r²SCAN gives CaLa3Sb4S12 in #1 a volume of 24.9 Å³/atom.
r²SCAN predicts that Ir5ZnAl3Si in #12 has a density of 14.20 g/cm³, an energy above competing phases of 74 meV/atom, a cohesive energy of 6.03 eV/atom and a states at Fermi level of 0.26 per eV per atom.
HSEsol gives Ba24In15SbP32 in #1 a volume of 29.4 Å³/atom.
r²SCAN predicts that the (10-11) surface plane of K4H(OH)3 in #160 (remark: may be polar) has a surface energy of 0.15 J/m2.
r²SCAN predicts that the (2 1 1) surface plane of RbPtGa6 in #123 has a work function of 3.45 eV.
GGA-PBEsol gives the (310) surface of Zr2ON2 in C2/c a surface energy of 1.60 J/m2.
a learned potential, on a structure that the potential relaxed and DFT didn't predicts that ReGe in P213 has a volume by a learned potential, on a structure that it relaxed and DFT didn't of 14.61 Å³ per atom, a formation energy by a learned potential, on a structure that it relaxed and DFT didn't of 0.095 eV per atom and an energy above rivals by a learned potential, on a structure that it relaxed and DFT didn't of 112 meV per atom.
r²SCAN gives BeGa23Nb5PO48 in #1 a bulk modulus of 170 GPa.
r²SCAN gives Cu21Mn3Si3O12(PO4)5 in #1 an energy of formation of -1.42 eV/atom.
DFT-LDA gives Rb2Te3 in Immm a shear modulus of 13 GPa and a Young's modulus of 32 GPa.
r2SCAN, from the Fermi surface gives ThAl2 in I41/amd a mean plasma frequency of 1.59 eV.
r²SCAN gives Ga2O3 in Pnma a bulk modulus of 184 GPa. Experimentally, Ga2O3 (β, C2/m) has a bulk modulus of 185 GPa (single crystal).